Y3Ga4Si2 (C2/m) by r2SCAN → interband ε2 (0.5 eV) 12, interband ε2 (0.75 eV) 7.8, interband ε2 (1 eV) 16, interband ε2 (1.25 eV) 23, interband ε2 (1.5 eV) 25, interband ε2 (2 eV) 32
ErCuGe (P63mc) by r2SCAN → interband ε2 (3 eV) 9.8, interband ε2 (5 eV) 12
CaLaBi (I4/mmm) by r2SCAN+rVV10 → interband ε2 (0.5 eV) 6.2, interband ε2 (0.75 eV) 12, interband ε2 (1 eV) 13, interband ε2 (1.25 eV) 14, interband ε2 (1.5 eV) 11, interband ε2 (2 eV) 6.6
Ga3Sn2 (R-3m) by r2SCAN → interband ε2 (0.5 eV) 97, interband ε2 (0.75 eV) 51, interband ε2 (1 eV) 50, interband ε2 (1.25 eV) 58, interband ε2 (1.5 eV) 47, interband ε2 (2 eV) 18
TiNbIrPt (Pmmm) by r2SCAN → interband ε2 (0.5 eV) 48, interband ε2 (0.75 eV) 28, interband ε2 (1 eV) 17, interband ε2 (1.25 eV) 15, interband ε2 (1.5 eV) 20, interband ε2 (2 eV) 29
Sr2Cu2Si (C2/c) by r2SCAN → interband ε2 (3 eV) 7.0, interband ε2 (5 eV) 5.3
LaSnTe (I4/mmm) by r2SCAN+rVV10 → interband ε2 (3 eV) 11, interband ε2 (5 eV) 8.1
CaMg2In2 (I4/mmm) by r2SCAN → interband ε2 (0.5 eV) 20, interband ε2 (0.75 eV) 15, interband ε2 (1 eV) 12, interband ε2 (1.25 eV) 24, interband ε2 (1.5 eV) 32, interband ε2 (2 eV) 15
YRh2Ga5 (Immm) by r2SCAN → interband ε2 (3 eV) 13, interband ε2 (5 eV) 9.6
Sr3Mg7Zn4 (C2/m) by r2SCAN → interband ε2 (0.5 eV) 113, interband ε2 (0.75 eV) 68, interband ε2 (1 eV) 43, interband ε2 (1.25 eV) 32, interband ε2 (1.5 eV) 21, interband ε2 (2 eV) 11
Sc2HfRh5B2 (P4/mbm) by r2SCAN → interband ε2 (3 eV) 14, interband ε2 (5 eV) 14
Ca4GaP (P4/mmm) by r2SCAN → interband ε2 (3 eV) 7.0, interband ε2 (5 eV) 5.1
Y2Ni4AgGe3 (P-4m2) by r2SCAN → interband ε2 (3 eV) 8.2, interband ε2 (5 eV) 7.1
Nb2FeIn (P4/mmm) by r2SCAN → interband ε2 (3 eV) 23, interband ε2 (5 eV) 13
PdAu2Bi2Sb2 (C2/m) by r2SCAN+rVV10 → interband ε2 (0.5 eV) 76, interband ε2 (0.75 eV) 55, interband ε2 (1 eV) 53, interband ε2 (1.25 eV) 39, interband ε2 (1.5 eV) 31, interband ε2 (2 eV) 23
CrTiN2 (R-3m) by r2SCAN → interband ε2 (3 eV) 10, interband ε2 (5 eV) 8.3